DD-r2SCANH predicts that triclinic Sc2SnSi3O11 (#1) has a computed band gap Eg of 7.3 eV. RS-DDH gives monoclinic Li4AgAu3Se4 (#12) a computed band gap Eg of 2.7 eV. TPSSh gives orthorhombic Cs2CdTe2 (#72) a computed band gap Eg of 2.8 eV. DFT-HSE06 gives orthorhombic KS (#71) a computed band gap Eg of 2.7 eV.